Computed values

* clean anatase TiO2(101), etch step NF3(g) → F (on 1 Ti) + F (on 2 Ti) + NF (on 1 O), which frees NOF, with the surface's Ti-O and Ti-O parted (NF3 breaking its N-F bond), 1.16 nm² slab cell: r2SCAN+rVV10 atomic charge of the reacting Ti atom at the transition state from Bader analysis 2.37 e, atomic charge of the reacting O atom at the transition state from Bader analysis -1.01 e, atomic charge of the reacting N atom at the transition state from Bader analysis 0.88 e, atomic charge of the reacting F atom at the transition state from Bader analysis -0.56 e